DFT results

| formula | space group | case | functional | result | observed |
|---|---|---|---|---|---|
| zinc-blende CdS | - | applied [110]–[001] shear of +3% | r2SCANh | calculated minimum direct energy gap 2.051 eV | unstrained CdS (sphalerite, F-43m): band gap = 2.4 eV |
| BiTlCl$_{6}$ | P312 | - | LDA | calculated minimum direct energy gap 2.291 eV | - |
| CsKS | P6$_{3}$/mmc | - | DD-r2SCANH | calculated minimum direct energy gap 3.554 eV | - |
| ordered In$_{0.2}$Al$_{0.8}$Sb$_{0.2}$As$_{0.8}$ | R3m | (11$\bar{2}$0) biaxial strain, ε = -0.5% | HSE06 | calculated minimum direct energy gap 1.367 eV; total energy per atom referenced to zero strain 0.556 meV/atom; mean in-plane stress (negative in compression) -0.709 GPa | - |
| ordered In$_{0.25}$Al$_{0.5}$Ga$_{0.25}$As$_{0.5}$Sb$_{0.5}$ | Pm | (010) biaxial strain, ε = -1.5% | HSE06 | calculated minimum direct energy gap 0.782 eV; total energy per atom referenced to zero strain 4.895 meV/atom; mean in-plane stress (negative in compression) -1.927 GPa | - |
| Sc$_{2}$O$_{2}$S | P6$_{3}$/mmc | - | sX-LDA | calculated minimum direct energy gap 3.408 eV | - |
| MgCdZnS3 | P3m1 | -3.6% biaxial strain in the (0001) plane, other dimensions held | HSE06 | calculated minimum direct energy gap 2.837 eV | - |
| Ba3Zn2P4 | C2/m | - | HSE06 | calculated minimum direct energy gap 0.358 eV; G$_{Hill}$ 31.63 GPa; polycrystalline Young's modulus (Hill) 77.99 GPa; Poisson's ratio (Voigt–Reuss–Hill average) 0.233; longitudinal wave speed c$_{L}$ in a polycrystal 4.372 km s⁻¹; transverse sound velocity v$_{t}$ of the polycrystalline aggregate 2.580 km s⁻¹ | - |